According to HSE06 hybrid DFT, zirconium incorporated on the aluminum sublattice in α-alumina (q = 0, S = 1/2, approximately C1 symmetry) has a combined contribution of all aluminum atoms to the net spin magnetisation of 0.04 electrons, a combined contribution of all oxygen atoms to the net spin magnetisation of 0.26 electrons and a combined contribution of all zirconium atoms to the net spin magnetisation of 0.70 electrons.